cubic RuWMo$_{2}$ in Fm$\bar{3}$m (lattice parameters set to NbWMo$_{2}$ values) was studied in DFT (LDA), where its density of states within about 0.2 eV of the Fermi level equals 1.439 states/eV per atom and its mean Fermi velocity equals 3.311 10⁵ m/s.